We ran r²SCAN on monoclinic Ga9Pd3Sr in C2/m and found that its density of states at the Fermi level is 0.27 per eV per atom.
We ran r²SCAN on monoclinic CePSe in C2/m and found that its density of states at the Fermi level is 0.16 per eV per atom.
When tetragonal Sn3Ni12Nb in P4/mmm is calculated with r²SCAN, the density of states at the Fermi level is 0.23 per eV per atom.
When tetragonal SnGaPdIrSr in P4/nmm is calculated with r²SCAN, the density of states at the Fermi level is 0.49 per eV per atom.
We ran r²SCAN on orthorhombic Pt2Mg in Cmcm and found that its density of states at the Fermi level is 0.44 per eV per atom.
When tetragonal GaZn2CoLa in P4/mmm is calculated with r²SCAN, the density of states at the Fermi level is 0.32 per eV per atom.
We ran r²SCAN on Ca2Ag3ZnSn4 in P-4m2 and found that its density of states at the Fermi level is 0.30 per eV per atom.
When orthorhombic Pd8Cr2Ge in Immm is calculated with r²SCAN, the density of states at the Fermi level is 0.74 per eV per atom.
When orthorhombic SnPt4Pd3 in Pmma is calculated with r²SCAN, the density of states at the Fermi level is 0.89 per eV per atom.
When cubic InPdIrY in F-43m is calculated with r²SCAN, the density of states at the Fermi level is 0.46 per eV per atom.
We ran r2SCAN+rVV10 on SrNiBi2 in P4/nmm and found that its density of states at the Fermi level is 0.63 per eV per atom.
When orthorhombic ZnNi2ScY in Imm2 is calculated with r²SCAN, the density of states at the Fermi level is 0.57 per eV per atom.
When monoclinic Ag2Mg3Ba2 in C2/m is calculated with r²SCAN, the density of states at the Fermi level is 0.58 per eV per atom.
We ran r²SCAN on orthorhombic GaHf3 in Cmcm and found that its density of states at the Fermi level is 0.96 per eV per atom.
When Sc3Co5B2 in P4/mbm is calculated with r²SCAN, the density of states at the Fermi level is 0.32 per eV per atom.
When tetragonal Ga2Ni9As in P4/mmm is calculated with r²SCAN, the density of states at the Fermi level is 0.48 per eV per atom.